First-principles data

At the r2SCAN+rVV10 level, Na$_3$AlBr$_6$ [Cmc2$_1$, #36] shows a hole eff. mass (c direction) of 2.4 m₀ and a m$_h$* (∥ b) of 43 m₀.
At the r2SCAN+rVV10 level, C$_9$H$_{16}$B$_9$CoP$_2$ [P$\bar{1}$, #2] shows an effective mass of holes at 3° to the c-axis of 4.5 m₀, a m$_h$ at 4° to [100] of 13 m₀ and a hole effective mass at 4° from the normal to the ac plane of 24 m₀.
At the r2SCAN+U level, Ac$_2$CoFeO$_6$ [P4/mmm, #123] shows a m$_h$* (ab plane) of 0.80 m₀ and a hole eff. mass (c direction) of 1.3 m₀.
According to r2SCAN+rVV10, C$_{11}$H$_7$ClO$_3$ [P$\bar{1}$, #2] has a m$_h$* along [110] of 2.7 m₀.
At the r2SCAN+rVV10 level, K$_4$Au$_2$BiAs [Amm2, #38] shows a hole eff. mass (c direction) of 1.5 m₀, a hole effective mass along [100] of 1.6 m₀ and a m$_h$* (∥ b) of 3.6 m₀.
According to r2SCAN+U+rVV10, Cs$_2$FeSnBr$_6$ [Immm, #71] has a m$_h$* (∥ b) of 1.0 m₀, a hole effective mass along [100] of 1.0 m₀ and a hole eff. mass (c direction) of 1.1 m₀.
According to r2SCAN, NpPuO$_5$ [C2/c, #15] has an effective mass of holes at 2° to the c-axis of 3.1 m₀, a m$_h$* (∥ b) of 3.3 m₀ and a hole eff. mass (2° from bc-plane normal) of 9.2 m₀.
According to r2SCAN, TiSn$_3$O$_8$ [Immm, #71] has a m$_h$* (∥ b) of 1.5 m₀, a hole eff. mass (c direction) of 1.6 m₀ and a hole effective mass along [100] of 2.0 m₀.
At the r2SCAN level, Zn$_2$GeF$_6$ [P$\bar{3}$1m, #162] shows a m$_h$* (ab plane) of 1.3 m₀ and a hole eff. mass (c direction) of 1.1 m₀.
At the r2SCAN+U level, erbium nickelate perovskite [P2$_1$/c, #14] shows an effective mass of holes at 14° to the ab-plane normal of 0.40 m₀, a m$_h$* (∥ b) of 0.99 m₀ and a m$_h$ at 14° to [100] of 1.6 m₀.
According to r2SCAN, phenakite-type beryllium phosphorus nitride has a m$_h$* (ab plane) of 0.93 m₀ and a hole eff. mass (c direction) of 1.9 m₀.
At the r2SCAN level, MgCd$_3$(SeO$_3$)$_4$ [P$\bar{1}$, #2] shows a m$_h$ at 24° to [100] of 3.0 m₀, a hole effective mass at 22° from [01$\bar{1}$] of 7.3 m₀ and a hole effective mass at 23° from [011] of 12 m₀.
At the r2SCAN+rVV10 level, Cs$_3$NbBr$_7$ [Cm, #8] shows an effective mass of holes at 16° to the c-axis of 10 m₀, a hole eff. mass (16° from bc-plane normal) of 22 m₀ and a m$_h$* (∥ b) of 33 m₀.
According to r2SCAN, Mg3CrN3 [P63/mmc] has a m$_h$* (ab plane) of 7.4 m₀ and a hole eff. mass (c direction) of 9.2 m₀.
According to r2SCAN+rVV10, KNaNpCl6 [P-31c] has a hole eff. mass (c direction) of 18 m₀.
According to r2SCAN+U+rVV10, RbCoFe2Br8 [P1] has a m$_h$* along [1$\bar{1}$0] of 3.3 m₀ and a m$_h$* along [110] of 35 m₀.